Relaxed structures from a DFT study of Al on Zn's site next to a vacancy of Zn in ZnSe (F-43m)

They can include metastable forms and reference structures, such as a clean host or a free molecule. Learned potentials proposed many of the starting structures, and made any amorphous part.

A periodic cell (AlSe128Zn126, net moment 1 μB), relaxed in DD-r2SCAN (15.6% exact exchange):
255
Lattice="-11.328 11.328 11.328 11.328 -11.328 11.328 11.328 11.328 -11.328" pbc="T T T"
Se 9.949 9.961 -9.933
Zn 11.363 8.504 -8.478
Zn 8.575 11.464 -8.397
Se 9.913 7.095 -7.091
Se 15.574 7.078 -7.074
Se 7.119 9.937 -7.1
Zn 5.664 5.67 -5.665
Zn 11.327 5.674 -5.667
Zn 8.496 8.511 -5.661
Zn 14.15 8.503 -5.666
Zn 5.685 11.329 -5.669
Zn 11.237 11.37 -5.703
Zn 8.543 14.089 -5.72
Se 9.912 4.253 -4.251
Se 7.081 7.083 -4.252
Se 4.256 9.914 -4.256
Se 4.251 15.579 -4.25
Se 15.588 4.241 -4.235
Se 12.746 7.077 -4.245
Se 9.912 9.905 -4.237
Se 7.084 12.747 -4.249
Zn 5.667 2.838 -2.84
Zn 11.327 2.837 -2.831
Zn 17.012 2.836 -2.806
Zn 8.494 5.667 -2.833
Zn 14.164 5.663 -2.83
Zn 5.663 8.496 -2.833
Zn 11.327 8.494 -2.829
Zn 8.49 11.326 -2.837
Zn 5.669 14.157 -2.84
Se 9.911 1.418 -1.415
Se 15.584 1.415 -1.408
Se 7.078 4.248 -1.417
Se 12.746 4.247 -1.413
Se 1.408 4.262 -1.402
Se 4.244 7.081 -1.418
Se 9.91 7.076 -1.412
Se 7.077 9.909 -1.413
Se 12.744 9.903 -1.407
Se 4.249 12.745 -1.418
Se 9.909 12.743 -1.416
Se 7.071 15.578 -1.411
Se 4.237 18.414 -1.418
Al 0.059 0.035 0.035
Zn 11.327 0.002 0.003
Zn 17.011 0.025 0.025
Zn 2.773 2.769 -0.007
Zn 8.491 2.831 0.001
Zn 14.166 2.836 0.006
Zn 5.643 5.649 -0.004
Zn 11.328 5.661 0.001
Zn 2.824 8.5 -0.007
Zn 8.487 8.489 0
Zn 14.166 8.488 0.002
Zn 5.662 11.327 -0.002
Zn 11.323 11.327 -0.003
Zn 2.833 14.154 -0.001
Zn 0.001 16.978 0
Zn 5.659 16.993 0.003
Se 9.911 -1.415 1.419
Se 15.584 -1.408 1.415
Se 1.335 1.433 1.433
Se 7.072 1.417 1.417
Se 12.746 1.417 1.417
Se 18.439 1.428 1.429
Se 4.218 4.216 1.393
Se 9.909 4.246 1.417
Se 15.586 4.246 1.417
Se 1.395 7.092 1.39
Se 7.066 7.068 1.414
Se 12.745 7.075 1.418
Se 4.243 9.913 1.415
Se 9.907 9.906 1.415
Se 1.415 12.743 1.416
Se 7.078 12.743 1.417
Se 4.245 15.574 1.418
Se 1.413 18.4 1.416
Se -1.283 4.197 1.54
Zn 5.667 -2.841 2.838
Zn 11.327 -2.831 2.838
Zn 17.012 -2.806 2.836
Zn 2.773 -0.007 2.77
Zn 8.491 0.001 2.832
Zn 14.166 0.006 2.836
Zn 5.641 2.828 2.829
Zn 11.329 2.833 2.834
Zn 17.017 2.843 2.843
Zn 2.82 5.678 2.757
Zn 8.488 5.659 2.829
Zn 14.169 5.66 2.83
Zn -0.003 8.491 2.837
Zn 5.652 8.49 2.822
Zn 11.326 8.491 2.826
Zn -2.833 11.325 2.832
Zn 2.834 11.331 2.836
Zn 8.491 11.323 2.828
Zn 0.001 14.157 2.834
Zn 5.666 14.16 2.835
Zn -2.827 16.996 2.831
Zn 2.835 16.986 2.84
Se 15.588 -4.235 4.241
Se 7.078 -1.418 4.249
Se 12.746 -1.414 4.247
Se 4.218 1.392 4.216
Se 9.909 1.417 4.246
Se 15.586 1.417 4.246
Se -1.283 1.54 4.197
Se 7.068 4.241 4.242
Se 12.746 4.249 4.25
Se -1.441 7.09 4.238
Se 4.225 7.064 4.241
Se 9.908 7.076 4.246
Se 1.414 9.917 4.249
Se 7.069 9.906 4.247
Se 12.743 9.909 4.244
Se -1.417 12.744 4.248
Se 9.909 12.742 4.244
Se -4.246 15.581 4.245
Se 9.912 -4.252 4.253
Se 1.408 -1.402 4.263
Se -4.225 4.25 4.25
Se 1.473 4.338 4.338
Se 4.253 12.745 4.256
Se 1.416 15.574 4.253
Zn 5.643 -0.004 5.65
Zn 5.664 -5.666 5.67
Zn 11.327 -5.668 5.674
Zn 8.494 -2.833 5.668
Zn 14.164 -2.83 5.663
Zn 11.328 0.001 5.662
Zn 2.82 2.756 5.678
Zn 8.488 2.829 5.659
Zn 14.169 2.83 5.661
Zn -5.645 5.65 5.65
Zn -0.083 5.692 5.692
Zn 5.654 5.654 5.655
Zn 11.327 5.662 5.662
Zn -2.84 8.498 5.662
Zn 2.823 8.5 5.659
Zn 8.485 8.488 5.655
Zn 14.161 8.492 5.656
Zn 0 11.331 5.668
Zn 5.669 11.33 5.673
Zn -2.831 14.163 5.662
Zn 2.837 14.163 5.673
Se 9.913 -7.092 7.095
Se 15.574 -7.075 7.078
Se 7.081 -4.252 7.083
Se 12.746 -4.246 7.078
Se 4.244 -1.419 7.082
Se 9.91 -1.412 7.076
Se 1.395 1.39 7.092
Se 7.066 1.414 7.068
Se 12.745 1.418 7.075
Se -1.441 4.238 7.09
Se 4.225 4.24 7.064
Se 9.908 4.246 7.076
Se -4.253 7.082 7.083
Se 1.411 7.078 7.078
Se 7.068 7.074 7.075
Se 12.742 7.086 7.086
Se -1.418 9.914 7.08
Se 4.245 9.91 7.08
Se 9.907 9.912 7.072
Se -4.248 12.745 7.077
Se 1.418 12.746 7.085
Se 7.096 12.74 7.098
Zn 11.363 -8.479 8.504
Zn 8.496 -5.661 8.511
Zn 14.15 -5.667 8.503
Zn 5.663 -2.834 8.496
Zn 11.327 -2.83 8.494
Zn 2.824 -0.008 8.5
Zn 8.487 0 8.489
Zn 14.166 0.001 8.488
Zn -0.003 2.837 8.491
Zn 5.652 2.822 8.491
Zn 11.326 2.826 8.492
Zn -2.84 5.662 8.499
Zn 2.823 5.659 8.5
Zn 8.485 5.654 8.488
Zn 14.161 5.656 8.493
Zn -5.661 8.496 8.497
Zn -0.009 8.5 8.501
Zn 5.659 8.495 8.496
Zn 11.295 8.478 8.478
Zn -2.831 11.331 8.496
Zn 2.835 11.332 8.502
Zn 8.501 11.312 8.505
Zn -8.478 11.358 8.482
Se 7.119 -7.1 9.938
Se 4.256 -4.256 9.914
Se 9.912 -4.238 9.906
Se 7.077 -1.413 9.91
Se 12.744 -1.408 9.904
Se 4.242 1.414 9.914
Se 9.907 1.415 9.907
Se 1.414 4.248 9.917
Se 7.069 4.246 9.906
Se 12.743 4.243 9.909
Se -1.418 7.08 9.915
Se 4.245 7.079 9.91
Se 9.907 7.071 9.912
Se -4.245 9.911 9.911
Se 1.417 9.912 9.912
Se 7.076 9.916 9.917
Se 12.717 9.928 9.928
Se -7.071 12.744 9.905
Se 9.949 -9.934 9.961
Zn 5.685 -5.669 11.329
Zn 8.49 -2.838 11.326
Zn 5.662 -0.002 11.327
Zn 11.323 -0.003 11.327
Zn -2.833 2.831 11.325
Zn 2.834 2.835 11.331
Zn 8.491 2.827 11.323
Zn 0 5.668 11.331
Zn 5.67 5.673 11.33
Zn -2.831 8.496 11.331
Zn 2.835 8.502 11.333
Zn 8.502 8.505 11.312
Zn -5.663 11.324 11.325
Zn 11.237 -5.703 11.371
Zn -8.478 8.482 11.358
Zn 8.575 -8.397 11.464
Se 7.084 -4.249 12.748
Se 4.249 -1.419 12.745
Se 9.909 -1.416 12.744
Se 1.415 1.416 12.743
Se 7.078 1.416 12.744
Se -1.417 4.248 12.744
Se 9.909 4.244 12.742
Se 4.253 4.255 12.745
Se -4.248 7.077 12.746
Se 1.418 7.084 12.746
Se 7.096 7.098 12.74
Se -7.071 9.905 12.745
Zn 8.543 -5.721 14.09
Zn 5.669 -2.84 14.157
Zn 2.833 -0.001 14.155
Zn 0.001 2.833 14.157
Zn 5.666 2.834 14.16
Zn -2.831 5.661 14.163
Zn 2.837 5.673 14.163
Se 4.251 -4.251 15.579
Se 7.071 -1.411 15.578
Se 4.245 1.418 15.574
Se -4.246 4.245 15.582
Se 1.416 4.252 15.575
Zn 0.001 -0.001 16.978
Zn 5.659 0.003 16.994
Zn -2.827 2.831 16.996
Zn 2.836 2.84 16.987
Se 4.237 -1.418 18.414
Se 1.413 1.416 18.401

A periodic cell (AlSe128Zn126, charge -1), relaxed in DD-r2SCAN (15.6% exact exchange):
255
Lattice="-11.328 11.328 11.328 11.328 -11.328 11.328 11.328 11.328 -11.328" pbc="T T T"
Se 9.942 9.957 -9.937
Zn 11.363 8.517 -8.478
Zn 8.538 11.443 -8.388
Se 9.914 7.1 -7.091
Se 7.092 9.916 -7.094
Zn 5.664 5.668 -5.661
Zn 11.326 5.678 -5.668
Zn 8.497 8.516 -5.656
Zn 5.683 11.331 -5.662
Zn 11.242 11.403 -5.707
Se 9.911 4.255 -4.251
Se 4.252 9.912 -4.25
Se 7.085 12.75 -4.25
Se 15.579 4.245 -4.245
Se 4.246 4.253 -4.245
Se 7.081 7.083 -4.249
Se 12.745 7.083 -4.248
Se 9.915 9.914 -4.242
Se 4.251 15.58 -4.249
Zn 5.666 2.836 -2.831
Zn 11.327 2.835 -2.833
Zn 16.997 2.835 -2.819
Zn 2.821 5.658 -2.812
Zn 8.491 5.667 -2.828
Zn 14.161 5.668 -2.832
Zn 5.66 8.492 -2.825
Zn 11.324 8.503 -2.833
Zn 2.834 11.323 -2.83
Zn 8.492 11.33 -2.841
Zn 5.673 14.155 -2.84
Zn 2.835 16.985 -2.833
Se 4.253 1.423 -1.412
Se 9.911 1.419 -1.416
Se 15.575 1.416 -1.412
Se 12.744 4.249 -1.415
Se 1.409 4.262 -1.393
Se 7.075 4.251 -1.411
Se 4.245 7.079 -1.411
Se 9.912 7.079 -1.413
Se 1.419 9.911 -1.414
Se 7.078 9.911 -1.413
Se 4.249 12.745 -1.417
Se 1.416 15.572 -1.416
Al 0.057 0.035 0.035
Zn 5.666 0 0
Zn 11.328 0.002 0.002
Zn 17 0.021 0.021
Zn 2.776 2.786 0.028
Zn 8.489 2.831 0.002
Zn 14.166 2.838 0.006
Zn 5.63 5.641 0.019
Zn 11.326 5.663 0.002
Zn 2.812 8.476 0.02
Zn 8.486 8.489 0.002
Zn -0.004 11.317 0.004
Zn 5.66 11.323 0.001
Zn 2.834 14.152 0.003
Zn 0.003 16.981 0.003
Se 4.253 -1.412 1.424
Se 9.911 -1.416 1.419
Se 15.575 -1.413 1.416
Se 1.321 1.431 1.431
Se 7.074 1.419 1.419
Se 12.745 1.418 1.419
Se 18.421 1.419 1.419
Se 4.208 4.236 1.419
Se 9.909 4.248 1.418
Se 15.584 4.248 1.418
Se 1.414 7.064 1.42
Se 7.069 7.072 1.415
Se 12.746 7.079 1.416
Se -1.416 9.906 1.42
Se 4.245 9.911 1.416
Se 9.91 9.911 1.413
Se 1.417 12.74 1.419
Se 7.08 12.746 1.414
Se -1.416 15.573 1.419
Se 4.248 15.576 1.417
Se 1.414 18.405 1.418
Se -1.323 4.172 1.507
Zn 5.666 -2.831 2.836
Zn 11.327 -2.834 2.836
Zn 16.997 -2.819 2.835
Zn 2.776 0.027 2.786
Zn 8.489 0.002 2.831
Zn 14.166 0.006 2.838
Zn 5.623 2.828 2.829
Zn 11.327 2.834 2.835
Zn 17.022 2.842 2.843
Zn -2.763 5.604 2.766
Zn 8.48 5.658 2.833
Zn 14.17 5.663 2.83
Zn -0.002 8.462 2.835
Zn 5.652 8.488 2.836
Zn 11.325 8.494 2.826
Zn -2.832 11.317 2.832
Zn 2.831 11.317 2.84
Zn 8.495 11.328 2.827
Zn 0.002 14.154 2.835
Zn 5.666 14.158 2.834
Zn -2.826 16.999 2.833
Zn 2.838 16.99 2.84
Zn 2.756 5.605 2.915
Se 15.579 -4.245 4.245
Se 12.744 -1.415 4.249
Se 4.208 1.419 4.236
Se 9.909 1.418 4.248
Se 15.584 1.417 4.249
Se -1.323 1.507 4.173
Se -4.225 4.248 4.249
Se 1.334 4.162 4.162
Se 7.065 4.244 4.244
Se -1.413 7.061 4.25
Se 4.245 7.079 4.243
Se 9.909 7.077 4.245
Se 1.415 9.906 4.249
Se 7.079 9.914 4.245
Se -1.417 12.741 4.249
Se -4.246 15.581 4.247
Se 9.911 -4.251 4.255
Se 4.246 -4.245 4.253
Se 1.408 -1.393 4.262
Se 7.075 -1.412 4.252
Se 12.747 4.25 4.251
Se -4.249 9.908 4.255
Se 4.252 12.743 4.254
Se 1.414 15.577 4.25
Zn 5.63 0.018 5.641
Zn -2.763 2.766 5.604
Zn 2.756 2.914 5.606
Zn -5.638 5.647 5.648
Zn 0.074 5.594 5.594
Zn -2.813 8.472 5.648
Zn 5.664 -5.661 5.669
Zn 11.326 -5.668 5.678
Zn 2.821 -2.813 5.658
Zn 8.491 -2.828 5.667
Zn 14.161 -2.832 5.668
Zn 11.326 0.001 5.664
Zn 8.481 2.833 5.658
Zn 14.17 2.83 5.664
Zn 5.643 5.663 5.663
Zn 11.325 5.663 5.663
Zn 2.831 8.48 5.666
Zn 8.486 8.49 5.656
Zn -5.662 11.325 5.665
Zn 0.003 11.317 5.663
Zn 5.67 11.327 5.674
Zn -2.83 14.161 5.662
Zn 2.833 14.159 5.668
Se 9.914 -7.091 7.1
Se 7.081 -4.249 7.083
Se 12.745 -4.248 7.083
Se 4.244 -1.411 7.08
Se 9.912 -1.413 7.079
Se 1.414 1.42 7.064
Se 7.069 1.414 7.072
Se 12.746 1.416 7.079
Se -1.413 4.25 7.062
Se 4.245 4.243 7.079
Se 9.909 4.245 7.078
Se -4.248 7.079 7.08
Se 1.411 7.076 7.076
Se 7.078 7.079 7.08
Se 12.743 7.085 7.086
Se -7.089 9.911 7.089
Se -1.418 9.909 7.079
Se 4.248 9.914 7.082
Se 9.91 9.913 7.071
Se -4.248 12.746 7.08
Se 1.414 12.744 7.081
Se 7.095 12.741 7.097
Zn 11.364 -8.478 8.517
Zn 8.497 -5.656 8.517
Zn 5.659 -2.826 8.493
Zn 11.324 -2.833 8.504
Zn 2.812 0.019 8.476
Zn 8.486 0.001 8.489
Zn -0.002 2.835 8.462
Zn 5.652 2.835 8.488
Zn 11.325 2.826 8.494
Zn -2.813 5.648 8.472
Zn 2.831 5.665 8.481
Zn 8.486 5.656 8.49
Zn -5.653 8.493 8.493
Zn 0.006 8.486 8.486
Zn 5.659 8.494 8.495
Zn 11.297 8.479 8.479
Zn -2.827 11.325 8.492
Zn 2.832 11.327 8.5
Zn 8.501 11.311 8.506
Zn -8.475 11.362 8.491
Se 7.092 -7.094 9.916
Se 4.252 -4.251 9.912
Se 9.915 -4.242 9.914
Se 1.419 -1.415 9.912
Se 7.078 -1.414 9.911
Se -1.416 1.42 9.907
Se 4.245 1.415 9.911
Se 9.91 1.413 9.911
Se 1.415 4.249 9.906
Se 7.079 4.245 9.915
Se -4.25 4.254 9.909
Se -7.089 7.089 9.912
Se -1.418 7.079 9.909
Se 4.248 7.082 9.915
Se 9.91 7.071 9.913
Se -4.245 9.912 9.912
Se 1.412 9.913 9.913
Se 7.075 9.916 9.917
Se 12.718 9.926 9.926
Se 9.942 -9.938 9.957
Zn 5.683 -5.662 11.331
Zn 2.834 -2.831 11.323
Zn 8.492 -2.841 11.33
Zn -0.004 0.003 11.318
Zn 5.66 0.001 11.324
Zn -2.832 2.832 11.317
Zn 2.831 2.839 11.318
Zn 8.495 2.827 11.328
Zn -5.662 5.665 11.326
Zn 0.003 5.662 11.318
Zn 5.67 5.673 11.327
Zn -2.827 8.492 11.325
Zn 2.832 8.499 11.328
Zn 8.501 8.506 11.312
Zn 8.538 -8.389 11.443
Zn 11.242 -5.707 11.404
Zn -8.475 8.49 11.363
Se 4.249 -1.417 12.746
Se 1.417 1.418 12.74
Se 7.08 1.414 12.746
Se -1.417 4.249 12.741
Se 4.252 4.253 12.743
Se -4.248 7.079 12.746
Se 1.414 7.081 12.744
Se 7.095 7.096 12.742
Se 7.085 -4.251 12.751
Zn 5.673 -2.84 14.155
Zn 2.834 0.002 14.153
Zn 0.002 2.835 14.154
Zn 5.666 2.834 14.158
Zn -2.83 5.662 14.161
Zn 2.833 5.667 14.159
Se 4.251 -4.249 15.581
Se 1.416 -1.417 15.572
Se -1.416 1.418 15.574
Se 4.248 1.416 15.577
Se -4.246 4.246 15.582
Se 1.414 4.25 15.577
Zn 2.835 -2.833 16.985
Zn 0.003 0.003 16.982
Zn -2.826 2.833 16.999
Zn 2.838 2.839 16.99
Se 1.414 1.418 18.405

A periodic cell (AlSe128Zn126, net moment 1 μB), relaxed in r2SCAN:
255
Lattice="-11.3332 11.3332 11.3332 11.3332 -11.3332 11.3332 11.3332 11.3332 -11.3332" pbc="T T T"
Se 9.951 9.955 -9.94
Zn 11.372 8.507 -8.479
Zn 8.568 11.445 -8.416
Se 9.919 7.097 -7.093
Se 7.118 9.936 -7.099
Zn 5.668 5.671 -5.665
Zn 11.333 5.675 -5.667
Zn 8.504 8.513 -5.66
Zn 5.689 11.338 -5.669
Zn 11.253 11.381 -5.696
Se 9.916 4.256 -4.25
Se 7.085 7.086 -4.251
Se 4.26 9.92 -4.256
Se 7.094 12.756 -4.251
Se 4.256 15.586 -4.252
Se 15.595 4.246 -4.238
Se 4.248 4.255 -4.249
Se 12.753 7.082 -4.246
Se 9.918 9.912 -4.238
Zn 5.667 2.839 -2.835
Zn 11.333 2.838 -2.83
Zn 17.017 2.836 -2.813
Zn 2.825 5.665 -2.823
Zn 8.496 5.668 -2.829
Zn 14.171 5.667 -2.829
Zn 5.665 8.499 -2.831
Zn 11.333 8.499 -2.828
Zn 2.84 11.335 -2.838
Zn 8.497 11.333 -2.834
Zn 5.677 14.166 -2.839
Zn 2.837 16.992 -2.836
Se 4.254 1.421 -1.416
Se 9.916 1.421 -1.413
Se 15.591 1.417 -1.409
Se 12.753 4.25 -1.413
Se 1.41 4.265 -1.398
Se 7.077 4.252 -1.412
Se 4.246 7.085 -1.416
Se 9.915 7.08 -1.41
Se 1.419 9.923 -1.421
Se 7.081 9.915 -1.412
Se 4.254 12.752 -1.419
Se 1.418 15.578 -1.42
Al 0.065 0.027 0.028
Zn 5.667 -0.001 0
Zn 11.332 0.003 0.004
Zn 17.014 0.019 0.02
Zn 2.775 2.777 0.012
Zn 8.493 2.833 0.004
Zn 14.173 2.839 0.008
Zn 5.636 5.647 0.01
Zn 11.332 5.664 0.004
Zn 2.823 8.497 0.003
Zn 8.49 8.492 0.003
Zn 5.665 11.332 0
Zn 11.33 11.333 -0.003
Zn 2.837 14.162 0
Zn 0.003 16.985 0
Se 4.253 -1.416 1.422
Se 9.916 -1.414 1.421
Se 15.591 -1.41 1.418
Se 1.316 1.44 1.44
Se 7.074 1.42 1.42
Se 12.753 1.419 1.419
Se 18.445 1.425 1.427
Se 4.207 4.229 1.41
Se 9.913 4.249 1.42
Se 15.596 4.249 1.42
Se 1.407 7.086 1.406
Se 7.067 7.072 1.416
Se 12.753 7.079 1.419
Se -1.417 9.918 1.418
Se 4.245 9.918 1.417
Se 9.913 9.912 1.416
Se 1.418 12.749 1.417
Se 7.082 12.751 1.417
Se 4.25 15.582 1.418
Se 1.415 18.409 1.417
Se -1.309 4.205 1.516
Zn 5.667 -2.835 2.839
Zn 11.333 -2.831 2.839
Zn 17.016 -2.814 2.836
Zn 2.774 0.012 2.778
Zn 8.493 0.003 2.834
Zn 14.173 0.007 2.839
Zn 5.631 2.83 2.83
Zn 11.333 2.835 2.836
Zn 17.028 2.847 2.847
Zn -2.773 5.625 2.785
Zn 2.763 5.627 2.842
Zn 8.487 5.66 2.833
Zn 14.177 5.665 2.833
Zn -0.003 8.486 2.838
Zn 5.647 8.487 2.829
Zn 11.331 8.495 2.829
Zn -2.833 11.33 2.835
Zn 2.834 11.332 2.839
Zn 8.495 11.328 2.829
Zn 0.002 14.163 2.836
Zn 5.67 14.166 2.836
Zn -2.827 17.002 2.834
Zn 2.839 16.994 2.842
Se 15.595 -4.239 4.246
Se 4.207 1.41 4.229
Se 9.913 1.419 4.249
Se 15.596 1.419 4.249
Se -1.307 1.518 4.201
Se 1.352 4.218 4.216
Se 7.066 4.244 4.244
Se 4.224 7.067 4.24
Se 9.913 7.078 4.247
Se 7.072 9.91 4.247
Se 9.914 12.748 4.246
Se -4.247 15.588 4.249
Se 9.916 -4.251 4.256
Se 4.248 -4.25 4.256
Se 1.409 -1.399 4.265
Se 7.077 -1.413 4.253
Se 12.753 -1.413 4.25
Se -4.221 4.253 4.254
Se 12.754 4.251 4.251
Se -1.421 7.085 4.256
Se -4.252 9.919 4.255
Se 1.415 9.919 4.252
Se -1.416 12.751 4.252
Se 4.255 12.751 4.257
Se 1.417 15.583 4.255
Zn 5.635 0.009 5.647
Zn -2.772 2.781 5.624
Zn 2.762 2.841 5.626
Zn 0.018 5.637 5.637
Zn 5.668 -5.666 5.672
Zn 11.333 -5.667 5.676
Zn 2.824 -2.824 5.665
Zn 8.496 -2.829 5.669
Zn 14.171 -2.829 5.667
Zn 11.333 0.004 5.665
Zn 8.487 2.833 5.66
Zn 14.177 2.832 5.665
Zn -5.643 5.655 5.656
Zn 5.642 5.657 5.658
Zn 11.332 5.664 5.664
Zn -2.828 8.496 5.665
Zn 2.827 8.493 5.663
Zn 8.487 8.489 5.655
Zn -5.667 11.335 5.669
Zn 0.002 11.332 5.67
Zn 5.672 11.333 5.674
Zn -2.832 14.169 5.667
Zn 2.839 14.168 5.676
Se 9.919 -7.093 7.098
Se 7.085 -4.252 7.087
Se 12.752 -4.246 7.083
Se 4.246 -1.416 7.085
Se 9.915 -1.411 7.08
Se 1.405 1.406 7.084
Se 7.067 1.416 7.072
Se 12.753 1.418 7.08
Se 4.223 4.24 7.066
Se 9.913 4.247 7.079
Se -1.421 4.255 7.084
Se -4.25 7.087 7.087
Se 1.411 7.083 7.083
Se 7.071 7.077 7.077
Se 12.75 7.086 7.086
Se -7.091 9.915 7.09
Se -1.417 9.921 7.087
Se 4.248 9.916 7.084
Se 9.913 9.914 7.071
Se 7.099 12.747 7.099
Se -4.25 12.753 7.084
Se 1.419 12.753 7.089
Zn 11.372 -8.479 8.508
Zn 8.504 -5.66 8.514
Zn 5.665 -2.831 8.499
Zn 11.334 -2.828 8.499
Zn 2.822 0.003 8.496
Zn 8.49 0.003 8.492
Zn -0.003 2.837 8.486
Zn 5.647 2.829 8.487
Zn 11.332 2.828 8.495
Zn -2.827 5.664 8.495
Zn 2.826 5.663 8.493
Zn 8.487 5.655 8.489
Zn -5.659 8.501 8.501
Zn -0.003 8.499 8.499
Zn 5.66 8.496 8.496
Zn 11.301 8.477 8.478
Zn -2.832 11.337 8.502
Zn 2.835 11.336 8.506
Zn 8.503 11.312 8.502
Zn -8.478 11.365 8.487
Se 7.12 -7.1 9.938
Se 4.261 -4.257 9.921
Se 9.918 -4.238 9.912
Se 1.419 -1.421 9.923
Se 7.081 -1.413 9.915
Se -1.417 1.418 9.917
Se 4.245 1.416 9.918
Se 9.912 1.416 9.912
Se 7.072 4.247 9.91
Se -4.252 4.255 9.919
Se 1.415 4.251 9.919
Se -7.091 7.089 9.915
Se -1.417 7.086 9.921
Se 4.248 7.083 9.916
Se 9.912 7.071 9.914
Se -4.248 9.918 9.919
Se 1.418 9.918 9.919
Se 7.079 9.919 9.92
Se 12.729 9.923 9.924
Se 9.952 -9.941 9.956
Zn 5.689 -5.67 11.339
Zn 2.84 -2.838 11.335
Zn 8.497 -2.834 11.334
Zn 5.665 0 11.332
Zn 11.33 -0.003 11.333
Zn -2.833 2.834 11.33
Zn 2.833 2.839 11.332
Zn 8.494 2.829 11.328
Zn -5.667 5.669 11.335
Zn 0.002 5.67 11.333
Zn 5.671 5.673 11.333
Zn -2.832 8.501 11.337
Zn 2.835 8.505 11.336
Zn 8.504 8.501 11.313
Zn 8.568 -8.42 11.446
Zn 11.257 -5.694 11.381
Zn -8.478 8.486 11.366
Se 1.418 1.417 12.749
Se 9.914 4.246 12.748
Se 7.099 7.098 12.747
Se 7.095 -4.252 12.756
Se 4.254 -1.419 12.752
Se 7.082 1.417 12.751
Se -1.416 4.252 12.751
Se 4.255 4.257 12.751
Se -4.25 7.083 12.753
Se 1.418 7.088 12.753
Zn 5.677 -2.839 14.167
Zn 2.837 0 14.162
Zn 0.002 2.835 14.163
Zn 5.669 2.836 14.167
Zn -2.832 5.667 14.169
Zn 2.838 5.675 14.168
Se 4.256 -4.252 15.587
Se 1.418 -1.42 15.579
Se 4.25 1.418 15.583
Se -4.247 4.249 15.589
Se 1.417 4.255 15.583
Zn 2.837 -2.836 16.992
Zn 0.003 -0.001 16.986
Zn -2.827 2.833 17.002
Zn 2.839 2.841 16.995
Se 1.415 1.417 18.409
